Simulation summary

When In₄SnO₈ (C2/m) is calculated with r2SCAN+rVV10, the volume is 13.7 Å³ per atom.
We ran PET-MAD-S 1.6 (machine-learned potential) on Ba₂YAg₅S₆ (C2/m) ((010) in-plane biaxial strain of +1%) and found that its volume is 23.6 Å³ per atom.